We ran HSE06 (partly with r²SCAN force constants) + T-matrix and Boltzmann transport on Pt on C's site in 4H-SiC (space group P63mc) (4H polytype, quasi-cubic (k) C site, charge +2, no free-carrier scattering, averaged over directions) (remark: the same calculation in r2SCAN missed its lab check on dopants that give free carriers; the defect's scattering is probably a little low; from a small supercell, whose images affect the defect strongly) and found that its lattice contribution to the thermal conductivity at 300 K with 1 × 10¹⁷ defects per cm³ is 465 W/m-K, its 300 K lattice thermal conductivity at a defect density of 1E18 cm-3 is 432 W/m-K, its phonon contribution to the thermal conductivity at 300 K with 1 × 10¹⁹ defects per cm³ is 310 W/m-K and its lattice thermal conductivity κ_L (300 K, 1e20 defects/cm³) is 119 W/m-K.